[DFT (r2SCAN)] La0.125Y0.875VO4 [I41/amd], random alloy: mixing energy per atom (ΔE_mix) = 4.6 meV/atom, alloy interaction parameter = 0.254 eV per shared site, ρ = 4.29 g/cc, deviation from Vegard's law, (V − V_Vegard)/V_Vegard = 0.0 %
[DFT (r2SCAN)] Cr₃.₇₅W₁.₂₅Si₃ [I4/mcm], randomly substituted solid solution: mixing energy per atom (ΔE_mix) = 6.8 meV/atom, alloy interaction parameter = 0.058 eV per shared site, ρ = 8.18 g/cc, deviation from Vegard's law, (V − V_Vegard)/V_Vegard = 1.8 %